DFT results

At the DFT-PBEsol level, the (11-20) PbCdS<sub>2</sub> surface [R-3m] (8.0 Å film) shows an electron affinity of 3.6 eV. At the HSE06@PBE level, the (100) BeCdSn<sub>2</sub>P<sub>4</sub> surface [I-4] (5.7 Å film) shows an electron affinity of 3.4 eV. At the DFT-PBEsol level, the (001) TiO<sub>2</sub> surface [Pnma] (13.5 Å film) shows an electron affinity of 4.0 eV. In the lab, TiO2 (phase not stated) shows an electron affinity of 4.1 eV (from conduction band minimum versus vacuum). At the LAK level, a (110) film of InN (about 11 Å thick) shows an electron affinity of 4.8 eV. At the PBE+D2 level, a sheet of SbVC2 [R3m] (2 layers) (remark: doubtful) shows an electron affinity of 5.4 eV. According to DFT-PBEsol, the (010) surface of SnO2 [Pbca] (14.5 Å film) has an electron affinity of 6.7 eV. Measurements on SnO2 (P42/mnm) find an electron affinity of 4.45 eV. According to revPBE, the (11-20) ordered Ga<sub>0.5</sub>Al<sub>0.5</sub>P<sub>0.5</sub>Sb<sub>0.5</sub> surface [R3m] (4.1 Å film) has an electron affinity of 3.6 eV. At the DFT-PBE level, a 2D sheet of SnPtS<sub>4</sub> shows an electron affinity of 4.8 eV. According to HSE06@PBE, the (111) surface of PbF2 [Fm-3m] (13.6 Å film) has an electron affinity of 2.0 eV. At the DFT-PBE level, a sheet of Ga6Te2Se3S shows an electron affinity of 4.0 eV. According to DFT-r2SCAN, the (010) surface of wolframite-type MgWO4 [P2/c] (17.3 Å film) has an electron affinity of 3.4 eV. According to DFT (LDA), the (100) surface of RuCoNiCu [I-4m2] (3.6 Å film) has an electron affinity of 5.1 eV. At the DFT-HSE06 level, the (11-20) surface of HgZnSeTe [P3m1] (8.5 Å film) shows an electron affinity of 3.8 eV. At the DFT (LDA) level, the (11-20) ordered LaGa<sub>0.5</sub>Al<sub>0.5</sub>O<sub>3</sub> surface [R-3] (5.4 Å film) shows an electron affinity of 2.9 eV. At the DFT-r2SCAN level, the (110) surface of PbSnTe2 [P4/mmm] (19.4 Å film) shows an electron affinity of 3.5 eV. At the DFT-PBEsol level, the (10-10) HgSe surface [P3<sub>2</sub>21] (8.7 Å film) shows an electron affinity of 4.6 eV.